IrB4 [R-3m] by HISS+SOC -> computed E_g 0.00 eV
InGaB2N4 [R3m] by r2SCAN -> computed E_g 1.08 eV
CsCaBrCl2 [P4/mbm] by GW (G0W0@r²SCAN) -> computed E_g 7.83 eV
TiSn3S6Se2 [C2/m] by evGW0@r²SCAN -> computed E_g 1.22 eV
Rb2Na2ZrS3Se [P1], in the unit cell of Cs2Na2ZrS3Se by DD-r²SCANH -> computed E_g 5.16 eV
B4PAsSb2 [Pmm2], 6 GPa by LDA -> computed E_g 0.23 eV
Y6Cu2AlIn3 [I4mm] by r2SCAN -> computed E_g 0.00 eV
ZnSiN2 [R3m] by vdW-DF-cx -> computed E_g 0.71 eV
Ge7Si3 [R3m] by HSE06 -> computed E_g 0.98 eV
In2GeTe [I-42d], (001) plane strained biaxially by +0.8% by HSE06 -> computed E_g 0.39 eV
InAlN2 [P3m1], +0.5% uniaxial strain along [0001] by PBEsol -> computed E_g 0.89 eV [measured: Al0.5In0.5N (alloy, wurtzite, P63mc): optical gap = 2.56 eV (film, sputtered on sapphire, degenerate n-type 10^20-10^21 cm-3, Burstein-Moss shifted)]
Fe3N2 [I4/mmm], uniaxial strain ε = +1.5% along [100] by BEEF-vdW (remark: not the ground state) -> computed E_g 0.00 eV
CdIn2GeN4 [I-42m], in the unit cell of ZnIn2GeN4 by HISS+SOC -> computed E_g 2.26 eV
HfThCl8 [I-4m2], (110) plane strained biaxially by +0.5% by DD-RSH-CAM -> computed E_g 5.81 eV
Hg2STe [R3m] by r²SCAN+D3(BJ) -> computed E_g 0.00 eV
GaAlAs2 [P3m1], (0001) plane strained biaxially by +1.5% by TASK -> computed E_g 1.55 eV